DFT results

tetragonal NiRu [No. 123] / DFT (PBE) / lowest optical phonon at the zone centre (negative if imaginary) 178.1 cm⁻¹
α-quartz silica, +2.4% biaxial strain in the (0001) plane / DFT (PBE) / static dielectric constant 4.5; vs experiment: unstrained SiO2 (quartz, P3121): static permittivity = 4.52